First-principles data

## the gas-phase dissociative electron attachment e⁻ + SbCl2(NHMe) → SbCl2 + NHMe⁻
CCSD(T)//ωB97X-D3(BJ) results
remark: not checked against measurements
thermochemical threshold E_th(0 K): 2.26 eV

## gas-phase dissociative ionization e⁻ + ZnEt(iBu) → ZnEt⁺ + iBu + 2 e⁻
ωB97M-V//ωB97X-D3(BJ) results
remark: not checked against measurements
thermochemical threshold E_th(0 K): 9.92 eV

## the gas-phase dissociative electron attachment e⁻ + Ni(CO)3(NCMe) → Ni(CO)2(NCMe)⁻ + CO, NCMe: acetonitrile
ωB97M-V//ωB97X-D3(BJ) results
remark: not checked against measurements
thermochemical threshold E_th(0 K): 0.83 eV

## gas-phase dissociative electron attachment e⁻ + Rh(allyl)(CO) → Rh(allyl)⁻ + CO
ωB97M-V//ωB97X-D3(BJ) results
remark: not checked against measurements
thermochemical threshold E_th(0 K): 1.71 eV

## InF2 + H⁺ + 2e⁻ channel in the electron ionization of gas-phase InHF2
r²SCAN-D4//ωB97X-D3(BJ) results
remark: not checked against measurements
thermochemical threshold E_th(0 K): 16.39 eV

## formation of the OH⁺ fragment ion via e⁻ + Pb(OH) → Pb + OH⁺ + 2e⁻ in the gas phase
r²SCAN-D4//ωB97X-D3(BJ) results
remark: not checked against measurements; an atom's spin-orbit lowering may be too small
thermochemical threshold E_th(0 K): 15.83 eV

## loss of H⁻ from SiH2 on gas-phase electron attachment to leave neutral SiH
r²SCAN-D4//ωB97X-D3(BJ) results
remark: not checked against measurements
thermochemical threshold E_th(0 K): 2.43 eV

## gas-phase dissociative electron attachment e⁻ + SiCp → Si⁻ + Cp
B2GP-PLYP-D3(BJ)//ωB97X-D3(BJ) results
remark: not checked against measurements
thermochemical threshold E_th(0 K): 1.80 eV

## gas-phase dissociative electron attachment e⁻ + InMe2(Me-amd) → InMe2⁻ + Me-amd, Me-amd: N,N'-dimethylacetamidinato
ωB97M-V//ωB97X-D3(BJ) results
remark: not checked against measurements
thermochemical threshold E_th(0 K): 2.41 eV

## e + NOI → O + NI+ + 2e (dissociative ionization, gas phase)
B2GP-PLYP-D3(BJ)//ωB97X-D3(BJ) results
remark: not checked against measurements
thermochemical threshold E_th(0 K): 15.39 eV

## gas-phase dissociative electron attachment e⁻ + C2H3F → CH2=CF⁻ + H, parent molecule: fluoroethylene
B2GP-PLYP-D3(BJ)//ωB97X-D3(BJ) results
remark: not checked against measurements
thermochemical threshold E_th(0 K): 3.27 eV

## electron-impact ion-pair formation from gas-phase PdO2 giving PdO⁺ and O⁻
PBE0-D3(BJ)//ωB97X-D3(BJ) results
remark: not checked against measurements; a ground state's spin is unsure
thermochemical threshold E_th(0 K): 10.10 eV